Calculated properties

1. bixbyite In2O3 (Ia-3), Mg on In's site next to N on O's site, charge +1, spin 1/2, on the In site with 6 O at a mean 2.19 Å, about C1 symmetry, nucleus: In with 5 O at 2.08 to 2.20 Å, 3.06 Å from the atom with the most spin: r²SCAN on HSE06 geometries (remark: the isotropic part lacks core polarization) isotropic hyperfine coupling constant a_iso for ¹¹⁵In -21.0 MHz, axial component of the ¹¹⁵In hyperfine tensor, (A∥ − a_iso)/2 1.31 MHz
2. InP (indium phosphide), Se_P–V_In complex, charge -1, spin 1/2, about Cs symmetry, nucleus: In with 4 P at 2.54 to 2.57 Å, 2.55 Å from the atom with the most spin, mean of 2 alike: PBEsol on HSE06 geometries (remark: the isotropic part lacks core polarization) isotropic hyperfine coupling constant a_iso for ¹¹⁵In -70.2 MHz, axial component of the ¹¹⁵In hyperfine tensor, (A∥ − a_iso)/2 -1.70 MHz